First-principles data

AlLuIn2Se2S4 [P1, triclinic] by PBEsol → energy of formation -1.0 eV/atom
ordered Ta0.5Nb1.5Ru [Amm2, orthorhombic] by HSE06 → energy of formation -0.3 eV/atom
Hg5MgS3Se3 [P3m1, trigonal] by r2SCAN → energy of formation -0.5 eV/atom
NbTlO3 [P4mm, tetragonal] by MS2 (remark: doubtful: it includes the strain energy of another functional's geometry) → energy of formation -2.1 eV/atom
RhScSe [F-43m, cubic] by optB88-vdW → energy of formation -1.1 eV/atom
ULi3O4 [I4/mmm, tetragonal] by MACE-MPA-0 (machine-learned potential) → energy of formation -2.7 eV/atom
Rh3WTi2 [P4/mmm, tetragonal] by vdW-DF3-opt1 → energy of formation -0.5 eV/atom
Sn3InMo2 [Fmm2, orthorhombic] by r2SCAN → energy of formation 0.1 eV/atom
TlLi2AsS4 [I-42m, tetragonal] by PET-MAD-S 1.6 (machine-learned potential) → energy of formation -0.8 eV/atom
InAlPSb [Pmc21] by MS1 → energy of formation -0.3 eV/atom
ZnAu2Sc2Mg3 [P-4m2, tetragonal] by SevenNet-l3i5 (machine-learned potential) → energy of formation -0.5 eV/atom
ScY3O [Pm-3m, cubic] by r2SCAN → energy of formation -1.2 eV/atom
SnGe2Sb2Te6 [R3m, rhombohedral] by HSE06 (remark: doubtful: it includes the strain energy of another functional's geometry) → energy of formation -0.1 eV/atom
Pd3Mg2Ca [P4/mmm, tetragonal] by HSE06 → energy of formation -0.8 eV/atom
TaWN2 [Pmn21] by rMS-RPBEl → energy of formation -0.2 eV/atom
In4YSr [I-4m2, tetragonal] by PBEsol → energy of formation -0.3 eV/atom
Na6AsPS8 [Pm, monoclinic] by rVV10 (remark: doubtful: it includes the strain energy of another functional's geometry) → energy of formation -0.9 eV/atom
AgTl4Br3I2 [C2/m, monoclinic] by PET-MAD-S 1.6 (machine-learned potential) → energy of formation -0.9 eV/atom
NbTaSb2O10 [Amm2, orthorhombic] by r²SCAN+D3(BJ) → energy of formation -2.1 eV/atom
BiLi2K [Pmmn, orthorhombic] by LDA → energy of formation -0.6 eV/atom
SnRh3Sr2 [R-3m, rhombohedral] by HSE06 → energy of formation -0.6 eV/atom
Hg4SnSe5 [I-4, tetragonal] by HSE06 → energy of formation -0.3 eV/atom
BiGaS2 [P2/c, monoclinic] by HSE06 → energy of formation -0.5 eV/atom
B3AlP2Sb2 [P3m1, trigonal] by r2SCAN → energy of formation 0.0 eV/atom